Simulation summary

Task: estimate the r²SCAN+rVV10 result for an M-phase (P21/c) Hf0.5Zr0.5O2 (111) film with 5 layers of metal ions and vacuum on both sides (Hf and Zr alternating plane by plane, 2 surface O swapped one-for-one for NH on each side of a cell of area 49 Å²) (remark: not checked against measurements).
Answer: surface excess stress parallel to the cell edge of length 7.29 Å (positive values indicate tension) 3.95 N/m, surface stress τ transverse to the 7.29 Å unit-cell edge (τ > 0 tensile) 1.75 N/m and magnitude of the surface stress fxy (x along the 7.29 Å cell edge) 1.44 N/m